We ran RPBE//rev-vdW-DF2 on the reaction cyclo[C(CHCH)CCHCHCHCH]* → cyclo[C(CHCH)CCCHCHCH]* + H* on Mo(321) (remark: not checked against measurements) and found that its energy of reaction with all species adsorbed separately is -1.05 eV.

We ran optB88-vdW//rev-vdW-DF2 on the reaction Ru(PhEt)(chd)* → Ru(cyclo[CH2CHCHCHCHCH])(PhEt)* + H* on Ru(10-15) (PhEt: ethylbenzene, chd: 1,3-cyclohexadiene) (remark: this method puts whole depositions too far uphill; a bond is so stretched that an adsorbate may be little more than its pieces) and found that its energy of reaction with all species adsorbed separately is -0.32 eV.